Computed values

Q: What does r2SCAN+rVV10 give for HCOOH on hydroxylated wurtzite ZnO(0001) (5.6 bridging OH/nm²) (adsorbed without dissociation, 0.92/nm²) (remark: the slab has an unscreened polarization field; at best metastable, as a reacted form is lower in r2SCAN+rVV10; a bond of the surface opens)?
A: The length of the shortest adsorbate-to-surface O-Zn bond is 1.98 Å, the length of the shortest adsorbate-to-surface C-O bond is 1.48 Å, the shortest hydrogen-to-acceptor distance, O-H···O, with the H from the adsorbate is 1.67 Å, the largest Δd(C-O) on adsorption is 0.138 Å, the largest Δd(O-H) on adsorption is 0.033 Å and the largest Δd(C-H) on adsorption is 0.003 Å.